Calculated properties

Q: What does r²SCAN+rVV10 give for Tl2Ag2Se3S in C2?
A: The magnitude of CQ(S) is 14.0 MHz and the highest pure quadrupole resonance frequency of sulfur is 7.58 MHz.

Q: What does r²SCAN give for BiZn2SbO6 in R3?
A: The nearest-neighbour Zn–O distance is 1.91 Å, the nearest-neighbour Sb–O distance is 2.00 Å and the nearest-neighbour Bi–O distance is 2.23 Å.

Q: What does r²SCAN+rVV10 give for the 119Sn Mössbauer spectrum of Cs4CaSn3Se9 in R3?
A: The Sn Mössbauer isomer shift with respect to CaSnO3 or SnO2 is 1.55 mm/s, the quadrupolar splitting for Sn is -0.92 mm/s, the Vzz(Sn) is 9.86 ×10²¹ V/m² and the asymmetry parameter η of the Sn EFG tensor is 0.90.

Task: estimate the r²SCAN result for Sr3PtGa10O20 in C2/m.
Answer: C11 141 GPa, C12 61.1 GPa, C13 72.8 GPa, C22 197 GPa, C23 85.6 GPa and C33 214 GPa

Task: estimate the r²SCAN result for Mg2Ga3CrS8 in R-3m.
Answer: shear modulus 34.4 GPa, Young's modulus (Y) 90.7 GPa, Poisson's coefficient ν 0.32, mass per unit volume 3.47 g/cc, modulus of hydrostatic compression 83.6 GPa and universal anisotropic index 1.7

Task: estimate the r²SCAN result for Co3Zn2Ge in C2/m.
Answer: shear modulus 87.0 GPa, Young's modulus (Y) 220 GPa, Poisson's coefficient ν 0.26, mass per unit volume 9.05 g/cc, modulus of hydrostatic compression 155 GPa and universal anisotropic index 0.93

Task: estimate the r²SCAN result for Ti2Ta2Nb3 in C2/m.
Answer: shear modulus 25.1 GPa, Young's modulus (Y) 71.4 GPa, Poisson's coefficient ν 0.42, mass per unit volume 9.84 g/cc, modulus of hydrostatic compression 157 GPa and universal anisotropic index 4.8

Q: What does r²SCAN give for Mg8IrIn2 in Immm?
A: The N_5d(EF) of Ir in states/(eV·Ir atom) is 0.23, the N_5s(EF) of In in states/(eV·In atom) is 0.040 and the N_5p(EF) of In in states/(eV·In atom) is 0.71.

Q: What does r²SCAN give for Y2Fe3Si5 in P4/mnc?
A: The net magnetic moment μ is 0.0 μB per atom.

Q: What does r²SCAN give for Sc2Mo2C3 in C2/m?
A: The C44 is 128 GPa, the C55 is 110 GPa, the C66 is 130 GPa, the C15 is 66.3 GPa, the C25 is 20.6 GPa and the C35 is 58.7 GPa.

Task: estimate the r²SCAN result for La2PdIn3 in Pmm2.
Answer: CIE L* 76, color coordinate a* -1, b* 4 and CIELAB chroma 4

Task: estimate the r²SCAN result for Hf3PdAl3 in Cmcm.
Answer: free-carrier plasma energy without interband screening 3.95 eV, minimum unscreened plasma energy over polarizations 2.40 eV, lowest plasmon frequency 17.16 eV, localized surface plasmon resonance quality factor −ε1/ε2 at 633 nm 0.05, solar absorptance αs (opaque) 45 % and visible light transmission (VLT) through a 10 nm film 30 %